Crystal	Symmetry	observed	Theory	Remark	Formation energy [eV per atom]
Ge1 Sc2 Te4	P-1	-	PET-OMAD-S (machine-learned potential)	-	-0.87
In2 Ir3 Zr2	R-3m	-	r²SCAN+SOC	-	-0.72
gallium antimonide	R-3m	GaSb (F-43m): formation enthalpy = -41.8 kJ/mol (298 K)	PBEsol	-	-0.05
Ge1 Hf4 Si3 Ti2	Cm	-	PBEsol	-	-0.70
Ag1 Mg5 Sn4	P4/mmm	-	OFR2	doubtful: it includes the strain energy of another functional's geometry	-0.09
Al2 Ni1 Ti1	P3m1	-	HSE06	doubtful: it includes the strain energy of another functional's geometry	-0.20
La5InSc2O12	P1	-	r²SCAN	-	-3.52
Cu2 Mg3 Y2	Cmmm	-	HSE06	doubtful: it relaxed to a cell whose proportions differ from the given one's by over 8%	-0.17